First-principles data

β-Si3N4(0001) surface with 6.0 NH2 and 6.0 NH groups per nm², etch step (*N)2Si(OH)2 + H3PO4(g) → (*N)Si(OH)2(OPO(OH)2)···*NH (H3PO4 adding across the Si-N back bond; once the site has reacted with 1 H2O; the site also has a dative bond to *NH2), 1.50 nm² cell by transition-state theory on RPBE//r²SCAN+rVV10 (remark: r2SCAN+rVV10 missed its lab check on barriers; a higher saddle may lie on the way) => log10 of the reaction rate per free site (s⁻¹) from the gas at 1 Torr and 600 °C -0.6, log10 of the surface reaction rate constant in s⁻¹ at 25 °C, from the adsorbed state -1.1, log10 of the surface reaction rate constant in s⁻¹ at 250 °C, from the adsorbed state 5.3, log10 of the surface reaction rate constant in s⁻¹ at 600 °C, from the adsorbed state 8.7